First-principles data

At the r2SCAN meta-GGA level, ZnAl2SnP4 (I-4, #82) shows a calculated energy band gap of 1.6 eV.